First-principles data

binary-encounter-Bethe (BEB) theory on Hartree-Fock orbitals with an ωB97M-V threshold gives gaseous RhBr3 (name: rhodium tribromide) (remark: not checked against measurements; a ground state's spin is unsure) an electron-impact ionisation rate coefficient for Maxwellian electrons at kT = 2 eV of 5.5e-16 m³/s and an electron-impact ionisation rate coefficient for Maxwellian electrons at kT = 3 eV of 4.4e-15 m³/s.

binary-encounter-Bethe (BEB) theory on Hartree-Fock orbitals with an ωB97M-V threshold predicts that gaseous Mn(MeCp)(CO)2 (name: dicarbonyl(methylcyclopentadienyl)manganese) (remark: not checked against measurements; a ground state's spin is unsure) has an electron-impact ionisation rate coefficient for Maxwellian electrons at kT = 2 eV of 9.9e-16 m³/s and an electron-impact ionisation rate coefficient for Maxwellian electrons at kT = 3 eV of 5.4e-15 m³/s.

binary-encounter-Bethe (BEB) theory on G0W0 levels//ωB97X-D3(BJ) predicts that gaseous PH2(NCO) (name: (isocyanato)phosphine) (remark: not checked against measurements) has an electron-impact ionisation rate coefficient for Maxwellian electrons at kT = 2 eV of 1.8e-16 m³/s, an electron-impact ionisation rate coefficient for Maxwellian electrons at kT = 3 eV of 1.5e-15 m³/s, an electron-impact ionisation rate coefficient for Maxwellian electrons at kT = 5 eV of 1e-14 m³/s and an electron-impact ionisation rate coefficient for Maxwellian electrons at kT = 10 eV of 5.6e-14 m³/s.

binary-encounter-Bethe (BEB) theory on G0W0 levels//ωB97X-D3(BJ) gives gaseous NbF3 (name: niobium trifluoride) (remark: not checked against measurements; a ground state's spin is unsure) an electron-impact ionisation rate coefficient for Maxwellian electrons at kT = 2 eV of 2.1e-16 m³/s, an electron-impact ionisation rate coefficient for Maxwellian electrons at kT = 3 eV of 1.4e-15 m³/s, an electron-impact ionisation rate coefficient for Maxwellian electrons at kT = 5 eV of 8.8e-15 m³/s and an electron-impact ionisation rate coefficient for Maxwellian electrons at kT = 10 eV of 4.7e-14 m³/s.

binary-encounter-Bethe (BEB) theory on Hartree-Fock orbitals with an ωB97M-V threshold predicts that gaseous Mg(vinyl)2 (name: divinylmagnesium) (remark: not checked against measurements) has an electron-impact ionisation rate coefficient for Maxwellian electrons at kT = 2 eV of 6.6e-16 m³/s.

binary-encounter-Bethe (BEB) theory on G0W0 levels//ωB97X-D3(BJ) gives gaseous Pd(OH)(Me-amd) (name: (N,N'-dimethylacetamidinato)(hydroxo)palladium) (remark: not checked against measurements) an electron-impact ionisation rate coefficient for Maxwellian electrons at kT = 2 eV of 9.9e-16 m³/s, an electron-impact ionisation rate coefficient for Maxwellian electrons at kT = 3 eV of 6.5e-15 m³/s, an electron-impact ionisation rate coefficient for Maxwellian electrons at kT = 5 eV of 3.7e-14 m³/s and an electron-impact ionisation rate coefficient for Maxwellian electrons at kT = 10 eV of 1.8e-13 m³/s.

binary-encounter-Bethe (BEB) theory on Hartree-Fock orbitals with an ωB97M-V threshold gives gaseous Cr(CO)4(N2) (name: tetracarbonyl(dinitrogen)chromium) (remark: not checked against measurements; its ionization threshold is unsure) an electron-impact ionisation rate coefficient for Maxwellian electrons at kT = 2 eV of 4.8e-16 m³/s, an electron-impact ionisation rate coefficient for Maxwellian electrons at kT = 3 eV of 2.8e-15 m³/s, an electron-impact ionisation rate coefficient for Maxwellian electrons at kT = 5 eV of 1.6e-14 m³/s and an electron-impact ionisation rate coefficient for Maxwellian electrons at kT = 10 eV of 8.8e-14 m³/s.

binary-encounter-Bethe (BEB) theory on G0W0 levels//ωB97X-D3(BJ) predicts that gaseous CuCl(vtms) (name: chloro(vinyltrimethylsilane)copper) (remark: not checked against measurements) has an electron-impact ionisation rate coefficient for Maxwellian electrons at kT = 2 eV of 4.8e-16 m³/s, an electron-impact ionisation rate coefficient for Maxwellian electrons at kT = 3 eV of 4e-15 m³/s, an electron-impact ionisation rate coefficient for Maxwellian electrons at kT = 5 eV of 2.7e-14 m³/s and an electron-impact ionisation rate coefficient for Maxwellian electrons at kT = 10 eV of 1.5e-13 m³/s.

binary-encounter-Bethe (BEB) theory on G0W0 levels//ωB97X-D3(BJ) predicts that gaseous AsOCl (name: chlorooxoarsenic) (remark: not checked against measurements) has an electron-impact ionisation rate coefficient for Maxwellian electrons at kT = 2 eV of 1.4e-16 m³/s, an electron-impact ionisation rate coefficient for Maxwellian electrons at kT = 3 eV of 1.4e-15 m³/s, an electron-impact ionisation rate coefficient for Maxwellian electrons at kT = 5 eV of 1e-14 m³/s and an electron-impact ionisation rate coefficient for Maxwellian electrons at kT = 10 eV of 5.6e-14 m³/s.

binary-encounter-Bethe (BEB) theory on G0W0 levels//ωB97X-D3(BJ) predicts that gaseous GeCl2(py) (name: dichloro(pyridine)germanium) (remark: not checked against measurements) has an electron-impact ionisation rate coefficient for Maxwellian electrons at kT = 2 eV of 8.2e-16 m³/s, an electron-impact ionisation rate coefficient for Maxwellian electrons at kT = 3 eV of 6.2e-15 m³/s, an electron-impact ionisation rate coefficient for Maxwellian electrons at kT = 5 eV of 3.7e-14 m³/s and an electron-impact ionisation rate coefficient for Maxwellian electrons at kT = 10 eV of 1.8e-13 m³/s.

binary-encounter-Bethe (BEB) theory on G0W0 levels//ωB97X-D3(BJ) predicts that gaseous Ir(thd)(CO)2 (name: dicarbonyl(2,2,6,6-tetramethyl-3,5-heptanedionato)iridium) (remark: not checked against measurements) has an electron-impact ionisation rate coefficient for Maxwellian electrons at kT = 2 eV of 1.3e-15 m³/s, an electron-impact ionisation rate coefficient for Maxwellian electrons at kT = 3 eV of 9.4e-15 m³/s, an electron-impact ionisation rate coefficient for Maxwellian electrons at kT = 5 eV of 5.9e-14 m³/s and an electron-impact ionisation rate coefficient for Maxwellian electrons at kT = 10 eV of 3e-13 m³/s.

binary-encounter-Bethe (BEB) theory on G0W0 levels//ωB97X-D3(BJ) gives gaseous Al(NH3) (name: amminealuminium) (remark: not checked against measurements; a structure keeps a stray imaginary mode) an electron-impact ionisation rate coefficient for Maxwellian electrons at kT = 2 eV of 4.8e-15 m³/s, an electron-impact ionisation rate coefficient for Maxwellian electrons at kT = 3 eV of 1.5e-14 m³/s, an electron-impact ionisation rate coefficient for Maxwellian electrons at kT = 5 eV of 4.4e-14 m³/s and an electron-impact ionisation rate coefficient for Maxwellian electrons at kT = 10 eV of 1.2e-13 m³/s.

binary-encounter-Bethe (BEB) theory on G0W0 levels//ωB97X-D3(BJ) gives gaseous VO2(OH) (name: hydroxodioxovanadium) (remark: not checked against measurements) an electron-impact ionisation rate coefficient for Maxwellian electrons at kT = 2 eV of 9.7e-17 m³/s, an electron-impact ionisation rate coefficient for Maxwellian electrons at kT = 3 eV of 1.1e-15 m³/s, an electron-impact ionisation rate coefficient for Maxwellian electrons at kT = 5 eV of 8.3e-15 m³/s and an electron-impact ionisation rate coefficient for Maxwellian electrons at kT = 10 eV of 4.9e-14 m³/s.

binary-encounter-Bethe (BEB) theory on Hartree-Fock orbitals with an ωB97M-V threshold gives gaseous P(OH)(OiPr)2 (name: hydroxydiisopropoxyphosphine) (remark: not checked against measurements) an electron-impact ionisation rate coefficient for Maxwellian electrons at kT = 2 eV of 3.3e-16 m³/s, an electron-impact ionisation rate coefficient for Maxwellian electrons at kT = 3 eV of 3e-15 m³/s, an electron-impact ionisation rate coefficient for Maxwellian electrons at kT = 5 eV of 2.2e-14 m³/s and an electron-impact ionisation rate coefficient for Maxwellian electrons at kT = 10 eV of 1.3e-13 m³/s.

binary-encounter-Bethe (BEB) theory on G0W0 levels//ωB97X-D3(BJ) gives gaseous ZnH(NiPr2) (name: (diisopropylamido)hydridozinc) (remark: not checked against measurements) an electron-impact ionisation rate coefficient for Maxwellian electrons at kT = 2 eV of 7.1e-16 m³/s, an electron-impact ionisation rate coefficient for Maxwellian electrons at kT = 3 eV of 5e-15 m³/s, an electron-impact ionisation rate coefficient for Maxwellian electrons at kT = 5 eV of 3.1e-14 m³/s and an electron-impact ionisation rate coefficient for Maxwellian electrons at kT = 10 eV of 1.6e-13 m³/s.